Calculated properties

Compound, Symmetry, Case, Method, Remark, Result
Ni2Cu3Al3, P-62m, -, EAM (force field), -, atomic volume 14 A^3/atom
Cu2SiS3, Imm2, -, GGA-PBEsol, -, Debye temperature derived from elastic moduli 391.9 K
IrPtSn4, P4/mmm, -0.8% isotropic strain within the (001) plane, PET-OMat-S (machine-learned potential), without LO-TO splitting, highest Γ-point phonon frequency 166 cm^-1
MgTi2Pd3, P4/mmm, -, r²SCAN, -, "near-Fermi-level density of states (DOS, window half-width ≈ 0.2 eV) 1.004 states/eV per atom"
TiSe3, P21/m, -, PBEsol+DMFT, -, largest screened d-shell local moment in the paramagnetic phase 0.008 μ_B; largest instantaneous d-electron local moment 1.508 μ_B
Ti2Mn3Fe, R-3m, on the lattice of Sc2Mn3Fe, r²SCAN, doubtful, total magnetic moment per atom 0.9 μB/atom
Hf5Pt3, P-4m2, with the lattice vectors of Ti5Pt3, GGA-PBEsol, without LO-TO splitting, highest Γ-point phonon frequency 281 cm^-1
RbBiSTe, R3m, with the lattice vectors of CsBiSTe, DD-PBE0, -, "calculated direct gap E_g,dir 1.977 eV"
Fe6Co2NiSi3, Imm2, -, GGA-PBEsol, -, ΔE_mix vs. F-43m Fe2CoSi and F-43m Fe2NiSi -1.442 meV/atom; Poisson's ratio (Voigt–Reuss–Hill average) 0.315; longitudinal sound velocity v_l (polycrystalline) 6.842 km/s; v_t (polycrystal) 3.554 km/s; Debye temperature derived from elastic moduli 537.8 K
InGa2BP4, R3m, +0.5% isotropic strain within the (0001) plane, r²SCAN, without LO-TO splitting, highest Γ-point phonon frequency 725 cm^-1
Sr2RuGa, R3m, -, HSE, -, "near-Fermi-level density of states (DOS, window half-width ≈ 0.2 eV) 0.828 states/eV per atom"
TiIr, P4/mmm, -, DFT-LDA, -, minimum optical phonon frequency ω_min at the Γ point (imaginary modes negative) 194.5 cm^-1
Cs2TeBr6, I4/mmm, -, r²SCAN, -, "minimum optical phonon frequency ω_min at the Γ point (imaginary modes negative) 29.09 cm^-1; κ_l,avg (300 K) 0.306 W/m-K; in-plane (⊥ c) lattice thermal conductivity at 300 K 0.306 W/m-K; lattice thermal conductivity in the c direction at 300 K 0.306 W/m-K; isotopically pure lattice thermal conductivity κ_pure at 300 K, averaged over x, y and z 0.309 W/m-K"
Ta2MoAu, Fm-3m, -, WC, -, "near-Fermi-level density of states (DOS, window half-width ≈ 0.2 eV) 0.708 states/eV per atom; Fermi velocity averaged over the Fermi surface 4.105 10⁵ m/s"
Pt4GaSn, P4/mmm, -, MS-PBEl, -, E_form -0.4 eV atom⁻¹
Al5P2As2Sb, Imm2, -, mTASK, -, "calculated direct gap E_g,dir 1.638 eV"
ZrMo2CN2, I4mm, -, r²SCAN+SOC, doubtful: it includes the strain energy of another functional's geometry, E_form -0.7 eV atom⁻¹
GaAl3SbAs3, P3m1, -, PET-OMat-S+D3(BJ) (machine-learned potential), -, E_form -0.3 eV atom⁻¹
ZnScSe2, R-3m, on the lattice of MgScSe2, r²SCAN, -, room-temperature resistivity 69 uOhm cm
NiTa2O6, C2/m, -, r²SCAN, -, incompressibility 131 GPa
ZrCu2Zn, Fm-3m, -, HSE12, -, minimum optical phonon frequency ω_min at the Γ point (imaginary modes negative) 139.1 cm^-1
B11 TiAg, P4/nmm, +3.6% shear strain between [100] and [001], HISS, -, "near-Fermi-level density of states (DOS, window half-width ≈ 0.2 eV) 0.293 states/eV per atom; Fermi velocity averaged over the Fermi surface 4.417 10⁵ m/s; E_strained − E_unstrained 4.318 meV/atom; τ 2.183 GPa"
Cs2HfCl4Br2, C2/m, +2% biaxial strain in the (100) plane, r²SCAN, -, static k value 7
CrPbS2, R-3m, -, r²SCAN, -, "near-Fermi-level density of states (DOS, window half-width ≈ 0.2 eV) 0.456 states/eV per atom; Fermi velocity averaged over the Fermi surface 3.791 10⁵ m/s; spin polarisation near the Fermi level 72.88 %; largest atomic spin magnetic moment 2.847 μ_B"